Simulation summary

Compound & Space group & System & Functional & Remark & Magnetic moment [μB/atom] \\
\hline
monoclinic Cr$_2$CoTe$_4$ & C2/m, No. 12 & - & HSE12 & - & 1.06 \\
TmCo2Ge2 & I4/mmm & - & PBEsol+SOC & - & 0.24 \\
fergusonite NbDyO$_4$ & - & - & MS0 & - & 0.83 \\
monoclinic MoBr$_4$ & C2/m, No. 12 & - & DFT-HSE06 & - & 0.20 \\
Fe2IrRh6 & C2/m & (001) surface, 19.3 Å film & EV93 & - & 0.75 \\
monoclinic Mo$_2$CaO$_6$ & C2/m, No. 12 & - & BLYP & - & 0.22 \\
hexagonal Ni$_3$Co & P$\bar{6}$m2, No. 187 & (11$\bar{2}$0) slab, 3.7 Å thick & HSEsol & doubtful: the cells may be in different spin or electronic states, so their differences needn't come from the stated change & 1.18 \\
orthorhombic CuNaF$_3$ & Pnma, No. 62 & (001) slab, 10.7 Å thick & DFT-r2SCAN & doubtful: two programs disagree under PBEsol & 0.20 \\
RhNiCu2 & I-4m2 & (100) surface, 5.5 Å film & DFT (LDA) & - & 0.20 \\
trigonal VMnCsCl$_6$ & P312, No. 149 & - & DFT-HSE06 & - & 0.78 \\
orthorhombic Pd$_4$Fe$_{10}$CrV & Cmmm, No. 65 & - & DFT-r2SCAN & doubtful & 1.37 \\
trigonal U$_2$N$_3$ & P$\bar{3}$m1, No. 164 & - & DFT-PBEsol & - & 0.60 \\